At the DFT (PBE) level, monoclinic HfSiO4 (P2, #3) shows an average electron effective mass of 0.59 m0.
According to DFT (PBEsol), tetragonal Sn2CaBaO6 (P4/mmm, #123) has an average electron effective mass of 0.19 m0.
At the PBE+D3(BJ) level, monoclinic ordered Cd0.25Zn0.75O (Cm, #8) (+1% uniaxial strain along [100]) shows an average electron effective mass of 0.10 m0.
According to MS2, cubic Ti2Sc2O7 (Fd-3m, #227) (on the lattice of Yb2Ti2O7) has an average electron effective mass of 1.16 m0.
At the DFT (PBEsol) level, monoclinic InSc6YN8 (C2/m, #12) shows an average electron effective mass of 0.25 m0.
According to rev-vdW-DF2, ScGe2SbTe5 (P3m1) (-1.2% biaxial strain in the (0001) plane) (remark: doubtful) has an average electron effective mass of 0.47 m0.
At the DFT (PBEsol) level, rhombohedral Al3In2Sc2N7 (R3m, #160) (-1.5% biaxial strain in the (0001) plane) shows an average electron effective mass of 0.50 m0.
According to LAK, monoclinic CrF2 (P21/c, #14) has an average electron effective mass of 2.54 m0.
According to DFT (PBEsol), orthorhombic Ga2InPAs2 (Imm2, #44) (-1% biaxial strain in the (001) plane) has an average electron effective mass of 0.03 m0.
At the DFT-LDA level, WMoS2Se2 (P-6m2) (-0.5% uniaxial strain along [1-100]) (remark: doubtful) shows an average electron effective mass of 0.62 m0.
At the DFT (PBE) level, tetragonal GeSc2Se2Te2 (I-4m2, #119) (+2% biaxial strain in the (001) plane, other dimensions held) shows an average electron effective mass of 0.52 m0.
At the DFT (r2SCAN) level, cubic Ti2CaBaO6 (Fm-3m, #225) (-1.5% biaxial strain in the (111) plane) (remark: doubtful: the result may have an error that comes from the set-up or the analysis) shows an average electron effective mass of 0.60 m0.
At the vdW-DF-C09 level, hexagonal ordered GaTe0.5Se0.5 (P-6m2, #187) (P-6m2 order with 5% unlike pairs) shows an average electron effective mass of 0.08 m0.
At the BLYP level, tetragonal ZrOS (I-4m2, #119) (remark: doubtful: the gap is so narrow that the bands may be inverted) shows an average electron effective mass of 0.19 m0.
According to PBE+D3(BJ), monoclinic HfCl4 (P2/c, #13) has an average electron effective mass of 2.66 m0.
According to DFT (PBE), LaAlO3 (P3m1) has an average electron effective mass of 0.38 m0.
At the DFT (PBE) level, Sc3Al2GaN6 (R3) shows an average electron effective mass of 0.29 m0.
According to DFT (PBEsol), In2PBr (P-6m2) has an average electron effective mass of 0.56 m0.
At the GFN1-xTB (tight binding) level, trigonal TiSi3C4 (P3m1, #156) shows an average electron effective mass of 1.14 m0.
According to DFT (PBE), monoclinic BiAu2SbSe4 (Cc, #9) has an average electron effective mass of 0.36 m0.
At the DFT (PBE) level, monoclinic AlGa2InO6 (Cm, #8) shows an average electron effective mass of 0.25 m0.
At the DFT-LDA level, trigonal ZrSi3C4 (P3m1, #156) shows an average electron effective mass of 0.21 m0.
According to DFT (PBE), tetragonal Sn3Pb2BaO9 (P4/mmm, #123) (+2% biaxial strain in the (001) plane) has an average electron effective mass of 0.18 m0.
According to DFT (PBE), rhombohedral PdPtNa4F12 (R-3m, #166) has an average electron effective mass of 2.63 m0.
According to DFT-LDA, cubic ScNaCs2F6 (Fm-3m, #225) (remark: doubtful) has an average electron effective mass of 5.45 m0.
According to PBE+D3, rhombohedral ZnSiN2 (R3m, #160) has an average electron effective mass of 0.23 m0.
In experiments on CdTe (F-43m), the electron mass is 0.11 m_e (298 K). At the mBJ level, wurtzite CdTe (P63mc) shows an average electron effective mass of 0.15 m0.
At the DFT-LDA level, GeSnO2 (P4mm) shows an average electron effective mass of 0.28 m0.
According to LAK, monoclinic SnZnO3 (C2/m, #12) (+2% uniaxial strain along [010]) has an average electron effective mass of 0.22 m0.
According to DFT (PBE), InGa2AlP4 (Pm) (remark: doubtful) has an average electron effective mass of 0.18 m0.
At the mBJ level, Zn7S6Se (Imm2) (-0.5% biaxial strain in the (001) plane) shows an average electron effective mass of 0.26 m0.
According to WC, MgCdZnTe3 (P3m1) has an average electron effective mass of 0.10 m0.